Computed values

- Sc2InN3 (space group C2/m): optB88-vdW (remark: doubtful: it includes the strain energy of another functional's geometry) energy relative to the Immm order -4.049 meV/atom
- ordered Hf0.25Zr0.75O2 (space group Cmmm): r2SCAN+D3(BJ) energy relative to the Immm order -0.022 meV/atom
- Ta2VC3 (space group C2/c): SCAN (remark: doubtful: it includes the strain energy of another functional's geometry) energy relative to the Immm order -1.856 meV/atom
- HfZr2N3 (space group C2/m), C2/m order: DFT (PBE) (remark: doubtful: it includes the strain energy of another functional's geometry) energy relative to the Immm order -1.001 meV/atom
- Li2PdO2 (space group C2): PW91 (remark: doubtful: it includes the strain energy of another functional's geometry) energy relative to the Immm order 96.32 meV/atom
- ordered Ge0.75Si0.25O2 (space group Pmm2): rigid-ion Morse (force field) energy relative to the Immm order 0.420 meV/atom
- ordered Sn0.75Si0.25O2 (space group Pmm2): SCAN (remark: doubtful: it includes the strain energy of another functional's geometry) energy relative to the Immm order 22.87 meV/atom
- ordered Hf0.75Ti0.25O2 (space group Pmm2): DFT-LDA energy relative to the Immm order 3.802 meV/atom
- ordered Sn0.75Ge0.25O2 (space group Pmm2): PW91 (remark: doubtful: it includes the strain energy of another functional's geometry) energy relative to the Immm order 6.528 meV/atom
- Bi2TaSbO8 (space group Pmmm): AM05 (remark: doubtful: it includes the strain energy of another functional's geometry) energy relative to the Immm order -19.20 meV/atom
- ordered Sn0.25Si0.75O2 (space group Cmmm): r2SCAN meta-GGA energy relative to the Immm order -13.39 meV/atom
- Zr2NbN3 (space group C2/m): PW91 (remark: doubtful: it includes the strain energy of another functional's geometry) energy relative to the Immm order -1.869 meV/atom
- ordered Sn0.25Ge0.25Si0.5O2 (space group Pmmm): PET-MAD-S 1.6+D3(BJ) (machine-learned potential) energy relative to the Immm order 17.89 meV/atom
- YSc2N3 (space group C2/c): PBE+rVV10L (remark: doubtful: it includes the strain energy of another functional's geometry) energy relative to the Immm order -0.146 meV/atom
- ZrTa2C3 (space group C2/m): PET-MAD-S 1.6 (machine-learned potential) energy relative to the Immm order -5.274 meV/atom
- Sn3S2Se (space group C2/c): SevenNet-0 (machine-learned potential) energy relative to the Immm order -3.788 meV/atom